HSE12s+SOC gives Bi$_3$Sb$_2$Se in Immm a mean atomic volume of 30.9 Å^3/atom.
rev-vdW-DF2 predicts that Br₄H₂LuSc in P-62m has a mean atomic volume of 20.1 Å^3/atom.